DFT results

barium nickel phosphide BaNi2P2 (space group I4/mmm, no. 139), element: Ni by r2SCAN, with a core hole -> mean Ni 2p3/2 core-level binding energy from core-hole calculations 852.84 eV, maximum Ni 2p3/2 BE difference between sites 0.00 eV
LaNi2Sb2 (space group P4/nmm), element: Ni by r2SCAN, with a core hole -> mean Ni 2p3/2 core-level binding energy from core-hole calculations 852.33 eV, maximum Ni 2p3/2 BE difference between sites 0.46 eV
La3NiN3 (space group P4/mmm), element: Ni by r2SCAN, with a core hole -> mean Ni 2p3/2 core-level binding energy from core-hole calculations 852.13 eV, maximum Ni 2p3/2 BE difference between sites 0.00 eV
terbium nickel copper silicide TbNi2CuSi6 (space group Cmcm, no. 63), element: Ni by r2SCAN, with a core hole -> mean Ni 2p3/2 core-level binding energy from core-hole calculations 854.29 eV, maximum Ni 2p3/2 BE difference between sites 0.12 eV
lanthanum nickel germanide LaNiGe (space group P63/mmc, no. 194), element: Ni by r2SCAN, with a core hole -> mean Ni 2p3/2 core-level binding energy from core-hole calculations 852.07 eV, maximum Ni 2p3/2 BE difference between sites 0.00 eV
strontium nickel phosphide SrNiP (space group P63/mmc, no. 194), element: Ni by r2SCAN, with a core hole -> mean Ni 2p3/2 core-level binding energy from core-hole calculations 852.05 eV, maximum Ni 2p3/2 BE difference between sites 0.00 eV
lanthanum nickel phosphide LaNiP (space group P63/mmc, no. 194), element: Ni by r2SCAN, with a core hole -> mean Ni 2p3/2 core-level binding energy from core-hole calculations 852.47 eV, maximum Ni 2p3/2 BE difference between sites 0.00 eV
Hf-Ni-Ir-Pt compound Hf2NiIr4Pt (space group P4/mmm, no. 123), element: Ni by r2SCAN, with a core hole -> mean Ni 2p3/2 core-level binding energy from core-hole calculations 852.33 eV, maximum Ni 2p3/2 BE difference between sites 0.00 eV